{"compound": "(111)-oriented L12 Cu3Pd surface", "system": "film thickness 6.4 Å", "method": "WC", "remark": "doubtful: it includes the strain energy of another functional's geometry", "surface energy per unit area [J m⁻²]": 1.60}
{"compound": "ZnLaCsTe3", "space_group": "Cmcm", "method": "r2SCAN+SOC", "remark": "doubtful: it includes the strain energy of another functional's geometry", "enthalpy of formation [eV/atom]": -1.37}
{"compound": "K2Sb2HfS6", "space_group": "P-3", "system": "neutral Sb interstitial, 33-atom cell, from the pure elements", "method": "PBEsol", "remark": "doubtful", "defect formation energy [eV]": 2.09}
{"compound": "AgLi", "system": "(110) film, approximately 11 Å thick", "method": "r2SCAN", "E_vac − EF [eV]": 3.55}
{"compound": "GeSi2N4", "space_group": "Pm", "system": "neutral Ge vacancy (site 1 of 2), 28-atom cell", "method": "PBEsol", "calculated energy gap between occupied and unoccupied states [eV]": 0.000}
{"compound": "(11-20)-oriented VNbN2 surface", "space_group": "P-6m2", "system": "film thickness 7.2 Å", "method": "PBEsol", "surface energy per unit area [J m⁻²]": 2.83}
{"compound": "Ge3Si2C", "space_group": "Imm2", "method": "PBE", "density of states within about 0.2 eV of the Fermi energy [states/eV per atom]": 0.092}
{"compound": "(001)-oriented NbHfN2 surface", "space_group": "Pmmn", "system": "film thickness 10.5 Å", "method": "optB88-vdW", "E_vac − EF [eV]": 3.18}
{"compound": "(110)-oriented cubic ScN surface", "system": "film thickness 15.8 Å", "method": "LDA (VWN)", "remark": "doubtful", "density of states within about 0.2 eV of the Fermi energy [states/eV per atom]": 0.039}
{"compound": "AgAs2", "space_group": "Pnnm", "system": "(001) surface, 6.8 Å film", "method": "PET-OMAD-S (machine-learned potential)", "surface energy per unit area [J m⁻²]": 0.64}
{"compound": "Ag9GaSn2", "space_group": "P-3m1", "method": "PET-MAD-S 1.6 (machine-learned potential)", "volume per atom [Å^3/atom]": 18.4}
{"compound": "SnBiSbTe4", "system": "neutral Sb vacancy in a sheet, 28-atom cell", "method": "PBEsol", "remark": "doubtful: the moment doesn't fit the electron count, so bands are partly filled on this k-mesh", "total magnetic moment per cell [μ_B]": 0.776, "largest single-site spin moment (m_max) [μ_B]": 0.083}
{"compound": "ordered Al0.625In0.125Ga0.25Se", "system": "sheet", "method": "PBE", "remark": "doubtful", "valence band maximum below the vacuum level [eV]": 5.81}
{"compound": "NiAs-type VP", "space_group": "P6_3/mmc", "method": "PBEsol", "density of states within about 0.2 eV of the Fermi energy [states/eV per atom]": 0.600}
{"compound": "(100)-oriented FeMnGe4 surface", "space_group": "I422", "system": "film thickness 5.8 Å", "method": "PBEsol", "surface energy per unit area [J m⁻²]": 1.47}
{"compound": "ordered Zr0.5Ti0.5C", "space_group": "R-3m", "method": "LDA", "remark": "doubtful: it includes the strain energy of another functional's geometry", "enthalpy of formation [eV/atom]": -0.93}